## orthorhombic InCo$_{2}$Dy(0 0 1) (Pmma, orthorhombic)
r²SCAN results
remark: on (001), nearest to In
energy of NH3's fragments side by side in r2SCAN: -0.85 eV

## B20 manganese monosilicide(1 0 0) (P2$_{1}$3, cubic)
r²SCAN results
remark: on (100), N next to Mn, H to Si
energy of NH3's fragments side by side in r2SCAN: -0.10 eV

## cubic uranium hafnium carbide (UHf3C4) (Pm-3m, cubic), (100) face
r²SCAN results
remark: on the UHfC2 side of (100), N next to U, H to C
energy of NH3's fragments side by side in r2SCAN: -0.60 eV

## tetragonal HfSiO(1 0 1) (P4/nmm, tetragonal)
r²SCAN results
remark: on (101), N next to Hf, H to Si
energy of NH3's fragments side by side in r2SCAN: -0.83 eV

## orthorhombic Zn$_{8}$Ag$_{3}$Ca$_{3}$(1 2 3) (Immm, orthorhombic)
r²SCAN results
remark: on (123), N next to Ca and Zn, H to Ag, Ca and Zn
energy of NH3's fragments side by side in r2SCAN: -0.99 eV

## tetragonal Zn$_{2}$Ba$_{4}$O(0 0 1) (I4/mmm, tetragonal)
r²SCAN results
remark: on (001), next to Ba and Zn
energy of NH3's fragments side by side in r2SCAN: -1.10 eV

## orthorhombic Sn$_{2}$Zn$_{2}$Sr$_{3}$(0 0 1) (Immm, orthorhombic)
r²SCAN results
remark: on (001), N next to Sr, H to Sn
energy of NH3's fragments side by side in r2SCAN: -0.42 eV

## tetragonal Hg$_{3}$Ba$_{5}$O(0 0 1) (P4/nmm, tetragonal)
r²SCAN results
remark: on the BaO side of (001), N next to Ba, H to O
energy of NH3's fragments side by side in r2SCAN: -0.57 eV